Simulation summary

Formula; Space group; System; Functional; Result
TaIrAl2; I-4m2; -1.2% axial strain in the [110] direction; revTPSS; "density of states at the Fermi level 0.556 states/eV per atom; ⟨vF⟩ 3.558 10⁵ m/s"
CaZrC4; P-1; +3.6% (001) biaxial strain; GGA-PBEsol; "density of states at the Fermi level 0.269 states/eV per atom; elastic strain energy 12.96 meV per atom; half-trace of the in-plane stress tensor (compression negative) 4.634 GPa"